ClINbS$_2$ in #2 by derived from perturbation theory for the dielectric response (r2SCAN) -> difference between the two highest principal refractive indices 0.222
BrSbSr$_2$ in #166 by DFT (r2SCAN) -> ΔH$_f$ -1.71 eV atom⁻¹
AlAuSi in #216 by r2SCAN+rVV10 -> density ρ 7.95 g/cm³, energy relative to the most stable decomposition products 143 meV/atom, cohesive energy per atom 4.24 eV atom⁻¹, N(E$_F$) 0.20 per eV per atom
Be$_4$N$_4$W in #194 by DFT (r2SCAN) -> magnetization M 0.00 μB/atom
Cl$_3$InMg in #160 by DFT (r2SCAN) -> magnetization M 0.00 μB/atom
PoSn in #164 by r2SCAN+rVV10 -> magnetization M 0.00 μB/atom
CCl$_2$O$_3$ in #38 by hybrid DFT (HSE06) -> calculated band gap E$_g$ 2.65 eV
BeCaGe in #129 by r2SCAN, for the best-conducting or the mean polarisation -> energy of the lowest-lying plasmon mode for the most conducting or the mean polarization 14.55 eV
FNiPSr in #129 by DFT (PBEsol) -> intrinsic (phonon-limited) resistivity along the easy transport direction at 300 K 34.80 micro-ohm cm, resistivity anisotropy ρ$_{max}$/ρ$_{min}$ 550.91, resistivity of a square wire of width 8 nm at 300 K 45.6 micro-ohm cm
O$_4$RbTlW in #15 by DFT (r2SCAN) -> electronic contribution to the dielectric constant 3.35, frequency of the softest optical mode at the Brillouin-zone center 34 cm⁻¹, ω$_{max}$(Γ) with LO–TO splitting 924 cm⁻¹
Ge$_2$MgO$_6$Sr in #146 by hybrid DFT (HSE06) -> ΔH$_f$ -2.16 eV atom⁻¹
Cl$_9$Ge$_3$Na$_2$Tl in #158 by DFT (r2SCAN) -> ΔH$_f$ -1.25 eV atom⁻¹
AsMg$_2$PZn in #10 by DFT (r2SCAN) -> electronic contribution to the dielectric constant 10.08, frequency of the softest optical mode at the Brillouin-zone center 60 cm⁻¹, ω$_{max}$(Γ) with LO–TO splitting 388 cm⁻¹, average polar-mode frequency ⟨ω⟩ 128 cm⁻¹
sodium tetrafluoroaluminate (NaAlF$_4$) in #14 by r2SCAN, of the electrons alone, at long wavelengths -> real part of the refractive index 1.365, birefringence 0.011
SrNb2O6 in P-3 by DFT (r2SCAN) -> ΔH$_f$ -3.10 eV atom⁻¹
BaTlInGa2 in I-4m2 by DFT (r2SCAN) -> density ρ 7.40 g/cm³, energy relative to the most stable decomposition products 26 meV/atom, cohesive energy per atom 2.88 eV atom⁻¹, N(E$_F$) 0.17 per eV per atom
N$_2$TeZn$_4$ in #82 by r2SCAN with independent particles and r2SCAN's gap, where absorption reaches 1 per μm (remark: by direct transitions alone, 0.29 eV above the indirect gap) -> photon energy at α = 1 × 10⁴ cm⁻¹ 1.56 eV
La$_4$Pt$_3$ in #220 by DFT (PBEsol) -> lowest plasma frequency ω$_p$ along any direction 2.00 eV, largest principal plasma frequency 2.00 eV, Fermi velocity (RMS average) 1.92 10⁵ m/s, product of bulk resistivity and electron mean free path 26.4 10⁻¹⁶ Ω m², resistivity–mean free path product along the most favorable axis 26.4 10⁻¹⁶ Ω m², resistivity times electron mean free path along the axis where the product is largest 26.4 10⁻¹⁶ Ω m²
AgI$_3$ in #5 by an optimally tuned hybrid (PBE-based, with a spin-orbit correction) -> min. direct gap minus E$_g$ (optimally tuned hybrid DFT) 0.16 eV
rhodium(III) sulfide (Rh$_2$S$_3$) in #167, temperature: 300 by Boltzmann equation in PET-MAD, on a structure that the potential relaxed and DFT didn't -> MLIP-BTE ⟨κ$_{lat}$⟩ at 300 K 22.62 W m⁻¹ K⁻¹, largest eigenvalue of the κ$_l$ tensor at 300 K (MLIP + BTE) 23.18 W m⁻¹ K⁻¹, lattice thermal conductivity along the least conductive direction at 300 K (BTE, machine-learned potential) 21.5 W m⁻¹ K⁻¹, lattice thermal conductivity anisotropy ratio κ$_{max}$/κ$_{min}$ at 300 K (BTE, machine-learned potential) 1.08, directionally averaged lattice thermal conductivity κ$_L$ of the isotopically pure crystal at 300 K from the phonon BTE with an ML potential 22.75 W m⁻¹ K⁻¹, avg. phonon linewidth/frequency (300 K, BTE, ML potential) 0.5 %
B$_2$MoRu$_2$ in #65 by DFT (r2SCAN) -> ΔH$_f$ -0.14 eV atom⁻¹
CaSiAsBr3 in P3m1, temperature: 300, carriers: holes, doping: 19 by DFT (r2SCAN) -> relative contribution of polar optical phonons to hole scattering in the pure crystal at 300 K 80 %, valence-band deformation potential 1.7 eV, ε$_{inf}$ specified in the AMSET settings 4.7
As$_2$NiTa in #62 by DFT (r2SCAN) -> magnetization M 0.00 μB/atom
Ca$_2$GeIn$_2$Sr in #63 by DFT (r2SCAN) -> solar absorptivity of a planar surface 51 %, quasi-static Q$_{LSPR}$ (−ε$_1$/ε$_2$) at 532 nm 0.00, reflectivity at 532 nm 48 %, luminous transmittance in daylight (10 nm film) 27 %, reflectivity difference ΔR between polarisations at λ = 532 nm 27 points